Simulation summary

Ba4CuAuSb2 (space group P4/mmm) by PBEsol (remark: doubtful: the gap is so narrow that the bands may be inverted) → reciprocal of the direction-averaged inverse hole effective mass 0.130 m₀
ordered Na$_{0.5}$Li$_{0.5}$BC (space group P$\bar{6}$m2), +2% uniaxial strain parallel to [0001] by MS2 → reciprocal of the direction-averaged inverse hole effective mass 0.620 m₀
SrMg2Sb2O8 (space group P-3), on the lattice of SrMg2P2O8 by PBEsol (remark: doubtful) → reciprocal of the direction-averaged inverse hole effective mass 5.148 m₀
ruthenium tetroxide (space group C2/c), -2% (100) biaxial strain by rev-vdW-DF2 (remark: doubtful) → reciprocal of the direction-averaged inverse hole effective mass 2.554 m₀
ZnSnSe3 (space group R-3) by HLE17 → reciprocal of the direction-averaged inverse hole effective mass 0.513 m₀
orthorhombic vanadium pentoxide (space group Pmmn) by r2SCAN → reciprocal of the direction-averaged inverse hole effective mass 2.478 m₀
Ca2Sb2O7 (space group P21) by r2SCAN+D3(BJ)-ATM → reciprocal of the direction-averaged inverse hole effective mass 2.741 m₀
hexagonal mercuric oxide, +1.5% (10$\bar{1}$0) biaxial strain by vdW-DF-C09 (remark: doubtful) → reciprocal of the direction-averaged inverse hole effective mass 1.149 m₀
KNbO3 (space group Pm-3m) by WC (remark: doubtful) → reciprocal of the direction-averaged inverse hole effective mass 1.464 m₀
sodium dichromate (space group C2/m) by PBEsol (remark: doubtful) → reciprocal of the direction-averaged inverse hole effective mass 4.393 m₀
NaBrF6 (space group R-3m) by HSE06 (remark: doubtful) → reciprocal of the direction-averaged inverse hole effective mass 3.982 m₀
LiCuIn2Se2S2 (space group C2) by PBEsol → reciprocal of the direction-averaged inverse hole effective mass 0.305 m₀